Calculated properties

polar orthorhombic (Pca21) Hf0.5Zr0.5O2 with La on 12.5% of the cation sites and F on 6.25% of the anion sites, stress-free, one quasi-random Hf14Zr14La4O60F4 cell, single domain, axis 1 the long one and 3 along the polarization as counted from fluorite; r2SCAN+rVV10; frozen-ion piezoelectric constant e33 0.53 C/m2; e33 (internal-strain contribution) -1.91 C/m2; C33 (clamped-ion) 410 GPa
polar orthorhombic (Pca21) Hf0.5Zr0.5O2 with Y on 3.12% of the cation sites and F on 1.56% of the anion sites, stress-free, one quasi-random Zr16Hf15YO63F cell, single domain, axis 1 the long one and 3 along the polarization as counted from fluorite; r2SCAN+rVV10; frozen-ion piezoelectric constant e33 0.62 C/m2; e33 (internal-strain contribution) -2.12 C/m2; C33 (clamped-ion) 432 GPa
polar orthorhombic (Pca21) HfO2 with Mg on 3.12% of the cation sites and Nb on 6.25% of the cation sites, stress-free, one quasi-random Hf29Nb2MgO64 cell, single domain, axis 1 the long one and 3 along the polarization as counted from fluorite; r2SCAN+rVV10; frozen-ion piezoelectric constant e33 0.62 C/m2; e33 (internal-strain contribution) -2.03 C/m2; C33 (clamped-ion) 453 GPa